Task: estimate the binary-encounter-Bethe (BEB) theory on Hartree-Fock orbitals with an ωB97M-V threshold result for gaseous TaHCl2 (name: dichlorohydridotantalum) (remark: not checked against measurements; Hartree-Fock's electronic state may differ from DFT's).
Answer: total electron-impact ionization cross section at the peak 11.2 Å² and energy of the electron-impact ionisation cross-section maximum 68 eV

Task: estimate the transition-state theory on ωB97M-V//r2SCAN+rVV10 result for the reaction O-H* + B2H6 → O-B2H5* + H2 (first ligand exchange) on α-cristobalite SiO₂(101) with 4.9 single Si-OH groups per nm² (1.63 nm² cell) (remark: r2SCAN+rVV10 missed its lab check on barriers; a lower path may exist; other bonds change too).
Answer: base-10 logarithm of the rate constant (s⁻¹) at 300 °C, with the adsorbed state as the initial state 3.1 and base-10 logarithm of the rate constant (s⁻¹) at 400 °C, with the adsorbed state as the initial state 4.3

Q: What does r2SCAN-D4//ωB97X-D3(BJ) give for gaseous SeH(iPr) (name: hydrido(isopropyl)selenium) (remark: not checked against measurements)?
A: The adiabatic IP is 8.51 eV.

Q: What does ωB97M-V/SMD//B3LYP-D4 with no outer waters give for the aqueous conversion of [Co(C5H5N)(H2O)5]²⁺ (octahedral, quartet, ligand bound by 1 ring N) to [Co(C5H5N)(H2O)4]²⁺ (trigonal bipyramidal, quartet, ligand bound by 1 ring N) (balanced by liquid water; ligand, in any protonation state: pyridine) (remark: not checked against measurements)?
A: The change in standard Gibbs free energy at 25 °C is 21.0 kJ/mol.

Task: estimate the r2SCAN-D4//ωB97X-D3(BJ) result for the gas-phase dissociation InMe3(py) → InMe2(py) + CH3 (py: pyridine) (remark: not checked against measurements).
Answer: bond cleavage energy at 0 K 2.50 eV

Q: What does CCSD(T)//ωB97X-D3(BJ) give for the dissociation of an isolated Al(allyl) molecule into atomic aluminum and an allyl radical (remark: not checked against measurements)?
A: The bond cleavage energy at 0 K is 2.66 eV.

Task: estimate the transition-state theory on PBEsol with r2SCAN+rVV10's prefactor result for a single Mo adatom on Mo(110) with the in-plane lattice compressed by 3% in both directions (remark: not checked against measurements).
Answer: adatom hop rate per path along the easy diffusion direction at 25 °C 190 s⁻¹, adatom hop rate per path along the easy diffusion direction at 100 °C 20000 s⁻¹, adatom hop rate per path along the easy diffusion direction at 250 °C 4e+06 s⁻¹ and adatom hop rate per path along the easy diffusion direction at 400 °C 7.5e+07 s⁻¹

Q: What does HSE06 on r2SCAN geometries give for an In atom (bonded to 6 O; 3.59 Å from the defect) at an O vacancy holding two H (charge +2; as one H on metal and a hydroxyl; the missing O was bonded to 1 In, 1 Ga and 1 Zn; nearest metals Zn at 1.9 Å, In at 2.1 Å, Ga at 2.7 Å, Zn at 3.4 Å and Zn at 3.4 Å) in InGaZnO₄ (amorphous, low density, 5.53 g/cm³) (remark: such values missed their lab check, which had only other elements; a learned potential made the glass)?
A: The ¹¹⁵In quadrupolar coupling constant C_Q is -230 MHz.

Q: What does ωB97M-V//ωB97X-D3(BJ) give for gaseous (CF3)2CO (name: hexafluoroacetone) (remark: not checked against measurements)?
A: The E(neutral) − E(anion) with both at the neutral equilibrium geometry is 0.54 eV and the VDE (anion) is 2.14 eV.

Q: What does PBEsol + Boltzmann transport with a constant relaxation time give for SrRh₂P₂ [I4/mmm] (r2SCAN structure) (remark: the same calculation in r2SCAN missed its lab check on Hall coefficients for a constant mean free path; the mean Hall coefficient's sign depends on the scattering that is assumed)?
A: The ordinary RH at 295 K (H ∥ a, low-field limit, negative if electron-like) is 0.351 ×10⁻¹⁰ m³/C, the weak-field ordinary Hall constant at 295 K for a c-axis field (positive if hole-like) is 0.539 ×10⁻¹⁰ m³/C and the low-field ordinary Hall constant at 295 K, averaged over field directions (positive if hole-like) is 0.414 ×10⁻¹⁰ m³/C.

Q: What does DFT (r2SCAN) give for aluminum at the silicon position in VSi₂ [P6₂22] (remark: not checked against measurements)?
A: The relative formation energy of Al (most stable site = 0) under extreme V-rich conditions, at which a native defect forms at no energy cost is 0.00 eV, the relative formation energy of Al (most stable site = 0) under extreme Si-rich conditions, at which a native defect forms at no energy cost is 1.54 eV and the relative formation energy of Al (most stable site = 0) at chemical potentials midway between the two limits is 0.00 eV.

Task: estimate the DFT-PBEsol result for Ag at the Σ5 (310)[001] symmetric tilt grain boundary in fcc Cu (one solute atom per 0.81 nm²) (remark: only its sign in r2SCAN was checked against measurements).
Answer: ΔW_sep per solute atom (Rice-Wang), as-cleaved solute site, negative for embrittlement 0.13 eV